Simulation summary

formula & space group & system & theory & remark & result & measured \\
\hline
Hf3Zr4N7 & P-1 & point defect F_N (next to 6 Zr), 1 out of 14 & r²SCAN+D3(BJ)-ATM & doubtful: it includes the strain energy of another functional's geometry & energy of substitution 0.60 eV & - \\
(001) fcc Co surface & - & 19.4 Å thick film & MEAM (force field) & - & γ_surf 2.28 J/m2 & Co (Fm-3m): mean surface energy = 2.282 J/m² (high temperature, near melting point) \\